DFT results

According to RPBE//r²SCAN+rVV10, the reaction PH3(g) → PH2* + H* (dissociative adsorption) at the two atoms of one dimer (bare Si and bare Si) on clean Si$_{0.5}$Ge$_{0.5}$(001) surface with (2×1) periodicity (A = 2.46 nm² per surface cell) (remark: r2SCAN+rVV10 missed its lab check on barriers; one random arrangement of the alloy) has an activation energy from the adsorbed state of 0.80 eV, a relative energy of the transition state (zero = separated reactants) of 0.05 eV and a reverse barrier height E$_b$,rev of 1.71 eV. At the DFT-HSE06 level, an oxygen divacancy in ordered Hf$_{0.5}$Zr$_{0.5}$O$_2$ (Pc, monoclinic) (ordered alloy, ground-state structure in each charge state) (remark: its two charges lie on unlike sites or axes; not checked against measurements) shows a donor level (0/1+) above E$_v$ of 3.91 eV, a ∂(ε(+1/0) − E$_{VBM}$)/∂P of -5 meV/GPa and a rate of change with pressure of E$_C$ − E$_T$ for the (+1/0) level of 16 meV/GPa. According to TASK on r²SCAN geometries, Tl-doped Ge (Fd-3m, 3.4×10²⁰ cm⁻³, 0.781 at.% substitutional Tl) (regularly spaced neutral dopants, constrained to the pristine r2SCAN cell, no SO coupling, CBM assigned to the L point) (remark: not checked against measurements) has a free holes per dopant of 1. According to r²SCAN+rVV10, polar orthorhombic (Pca21) ZrO2 with Gd on 12.5% of the cation sites and compensating vacancies on 3.12% of the O sites ((111) film at +2% biaxial strain, one quasi-random Zr28Gd4O62 cell) (remark: the polar phase is strongly distorted; a more distorted form of the stress-free polar phase is lower) has a ρ of 6.077 g/cm3 and an effective polar phonon frequency of 233 1/cm. At the DFT-HSE06 level, a single S-for-W substitution in a freestanding 2H-WS$_2$ monolayer strained in plane to ε$_{xx}$ = ε$_{yy}$ = +4% (remark: a charge is only barely stable; such values missed their lab check) shows an acceptor level (1−/0) above E$_v$ of 1.33 eV, an acceptor level (1−/0) below E$_c$ of 0.05 eV and a vacuum-aligned ε(0/-1) of -4.56 eV. According to DD-r²SCAN, interstitial Ta in 4H-SiC (P63mc) (net spin 1 μB at charge +2 and 0 μB at charge +1) (remark: such values missed their lab check) has a Franck–Condon shift d$_{FC}$ in charge state +2, from the geometry of charge state +1 of 0.33 eV, a Huang-Rhys parameter for charge state +2, from the relaxed geometry of charge state +1 of 7.9, an energy of the effective phonon mode at charge +2, 1D configuration coordinate for the +2/+1 transition of 34 meV, a Franck–Condon shift d$_{FC}$ in charge state +1, from the geometry of charge state +2 of 0.34 eV, a Huang-Rhys parameter for charge state +1, from the relaxed geometry of charge state +2 of 7.8 and an energy of the effective phonon mode at charge +1, 1D configuration coordinate for the +2/+1 transition of 35 meV. According to r²SCAN + T-matrix and Boltzmann transport, substitutional niobium in Si-I (defect charge -1, spin moment 2 μ$_B$, concentration 1·10²⁰ cm⁻³, neglecting scattering by free electrons and holes) (remark: this method missed its lab check on dopants that give free carriers; leaves out scattering by the defect's spin or reorientation) has a mean phonon-defect scattering rate at 1 THz (force-constant perturbation only) of 0.19 ns⁻¹, a mean phonon-defect scattering rate at 1.5 THz (force-constant perturbation only) of 1.1 ns⁻¹, a mean phonon-defect scattering rate at 2 THz (force-constant perturbation only) of 3.9 ns⁻¹, a mean phonon-defect scattering rate at 3 THz (force-constant perturbation only) of 62 ns⁻¹, a mean phonon-defect scattering rate at 4 THz (force-constant perturbation only) of 220 ns⁻¹ and a mean phonon-defect scattering rate at 6 THz (force-constant perturbation only) of 110 ns⁻¹. According to RPBE//rev-vdW-DF2, CH$_3$I adspecies on the Si termination of NiSi$_2$(111) (remark: the same calculation in rev-vdW-DF2 missed its lab check) has a chemisorption or physisorption energy (negative if bound) of 0.10 eV and an E$_{form}$ (ref. CH$_4$(g), HI(g), H$_2$(g)) of 0.84 eV.